Computed values

r2SCAN linear response run on vanadium phosphorus triselenide (VPSe3) (space group P312, #149) finished: paramagnetic Curie temperature θp from linear-response theory = -593 K
r2SCAN linear response run on CrO6OsSr2 (space group I4/m, #87), transition: Curie finished: paramagnetic Curie temperature θp from linear-response theory = -877 K, linear-response magnon bandwidth W = 166 meV
PBE linear response run on Ca2MgFeSn2 (space group P4/nmm), transition: Néel finished: paramagnetic Curie temperature θp from linear-response theory = -383 K, linear-response magnon bandwidth W = 237 meV, linear-response magnon speed = 77.3 km/s
r2SCAN linear response run on MnFeVTe3 (space group R3m), transition: Néel finished: paramagnetic Curie temperature θp from linear-response theory = -304 K, linear-response magnon bandwidth W = 61 meV, linear-response magnon speed = 17.1 km/s
PBE+U linear response run on rock-salt CoO (space group Fm-3m), transition: Néel finished: paramagnetic Curie temperature θp from linear-response theory = -201 K, linear-response magnon bandwidth W = 59 meV, linear-response magnon speed = 18.0 km/s [measured: Curie-Weiss temperature -330 K (MgO type)]
r2SCAN linear response run on TiCl (space group C2/m) finished: paramagnetic Curie temperature θp from linear-response theory = -1391 K
PBE linear response run on gupeiite (triiron silicide), transition: Curie finished: paramagnetic Curie temperature θp from linear-response theory = 948 K, linear-response magnon bandwidth W = 704 meV
r2SCAN linear response run on CuMnFeTe3 (space group Imm2), transition: Néel finished: paramagnetic Curie temperature θp from linear-response theory = -657 K
r2SCAN linear response run on BaFe2OSe2 (space group Pmmn, #59), transition: Néel finished: paramagnetic Curie temperature θp from linear-response theory = -770 K, linear-response magnon bandwidth W = 110 meV, linear-response magnon speed = 41.3 km/s
r2SCAN linear response run on Fe3Mn6Se10 (space group C222, #21), transition: Curie finished: paramagnetic Curie temperature θp from linear-response theory = -943 K, linear-response magnon bandwidth W = 162 meV, magnon stiffness (linear response) = 321 meV Å²
PBE linear response run on L12 Fe3Ge, transition: Curie finished: paramagnetic Curie temperature θp from linear-response theory = 1183 K, linear-response magnon bandwidth W = 540 meV
r2SCAN linear response run on FeO3V (space group R3c, #161), transition: Néel finished: paramagnetic Curie temperature θp from linear-response theory = -832 K
r2SCAN linear response run on CrLa2O8Tc (space group P-1, #2), transition: Néel finished: paramagnetic Curie temperature θp from linear-response theory = -144 K, linear-response magnon bandwidth W = 26 meV, linear-response magnon speed = 15.5 km/s
PBE+U linear response run on As2F10Mn3Sr5 (space group Cm, #8), transition: Curie finished: paramagnetic Curie temperature θp from linear-response theory = -1095 K, linear-response magnon bandwidth W = 107 meV
r2SCAN linear response run on F5Na2Ni (space group Immm, #71), transition: Néel finished: paramagnetic Curie temperature θp from linear-response theory = -388 K, linear-response magnon bandwidth W = 288 meV, linear-response magnon speed = 168.9 km/s
r2SCAN linear response run on Fe2Se4Sr (space group I4/m, #87), transition: Néel finished: paramagnetic Curie temperature θp from linear-response theory = -2005 K, linear-response magnon bandwidth W = 221 meV, linear-response magnon speed = 102.7 km/s